Simulation summary

At the r2SCAN level, GeO(SO4) (C2/c) shows a density of 3.95 g/cm^3 and an atomization energy per atom of 4.46 eV per atom.